First-principles data

Calculations on the aqueous cleavage of the Si-O bond of Si(C2H5)(OH)2-OSiH3 (a cluster model of a low-k film or a silane's monolayer) by water (associative route in pure H₂O, 3 explicit waters in addition to the reactants) with LC-ωPBE-D3(BJ)/SMD//B3LYP-D4 (remark: this method missed its lab check) yield a Gibbs free energy of the reactant complex relative to the separated reactants at 25 °C of 15.2 kJ/mol, a ΔGIM relative to the sum of the isolated reactants (adduct intermediate, T = 25 °C) of 111.0 kJ/mol and a ΔGPC relative to isolated reactants (T = 25 °C) of 30.7 kJ/mol.
With PBEsol ΔSCF on r2SCAN+rVV10 geometries, we obtain for an S atom (in CH3O3S; bonded to 3 O and C) of the adsorbed product of the step OH* + MeSO3H → O3SMe* + H2O on amorphous SiO2 with 4.1 OH per nm² (coverage 0.69 per nm²) (remark: its lab check passed, but had no case like this; one small patch, and a learned potential made the glass; the surface is metastable, as it has a lower form; the product may have lower forms) a S 2p3/2 core-level binding energy (CLBE, from the surface's pre-adsorption vacuum level, aligned to one measured peak) of 174.51 eV.
With DFT (PBEsol), we obtain for wurtzite-type Al0.83Sc0.17N with indium substituted on 4.17% of the cation sites (0 GPa, one Al38Sc8In2N48 quasirandom supercell, spatially uniform +P to −P switching through P6_3/mmc) (remark: the same calculation in r2SCAN+rVV10 missed its lab check; real films switch at far lower fields) a homogeneous-switching coercive field from the path's steepest slope, forward of 19.5 MV/cm and a backward intrinsic coercive field (maximum-slope estimate from the switching path) of 19.5 MV/cm.
Calculations on the (112) slab of tetragonal WSi2 with one Cu atom substituted at the W site 5.1 Å below its Si-terminated surface with rev-vdW-DF2 (remark: this method missed its lab check on pure metals) yield a substitution energy of Cu for W relative to bulk Cu and bulk W of 2.33 eV.
Calculations on the reaction CHOH* → COH* + H* on Al/Ir-terminated IrAl(110) with rev-vdW-DF2 yield a stretched C-H bond length in the TS geometry (bond breaking) of 1.30 Å, an imaginary frequency of the transition state (magnitude, rigid slab) of 298 cm^-1, a total net Bader charge of the adsorbed species in the TS geometry of -0.25 e and a ZPE difference between transition state and initial state of -0.12 eV.
Calculations on the gas-phase reaction ZnMe(dmp) → ZnMe + dmp (dmp: 3-dimethylaminopropyl) with a collision-limit estimate on r2SCAN-D4//PBE0-D3(BJ) (remark: not checked against measurements) yield an upper-bound log10 k(p→∞) at 200 °C, with k in s⁻¹ of -13.8, an upper-bound log10 k(p→∞) at 300 °C, with k in s⁻¹ of -8.0 and an upper-bound log10 k(p→∞) at 400 °C, with k in s⁻¹ of -3.9.
With rev-vdW-DF2, we obtain for a substitutional W atom in the top layer of Cu(100) a perpendicular height of tungsten measured from the outermost atoms of the clean surface of 0.06 Å, an off-site displacement of W of 0.06 Å, a W–Cu NN distance of 2.56 Å, a Bader charge on W of 0.40 e and a maximum host-atom displacement of 0.07 Å.
Calculations on the gas-phase dissociative electron attachment e⁻ + MoO2Cl(NMe2) → MoO2Cl + NMe2⁻ with ωB97M-V//ωB97X-D3(BJ) (remark: not checked against measurements) yield a thermochemical onset at 0 K of 3.08 eV.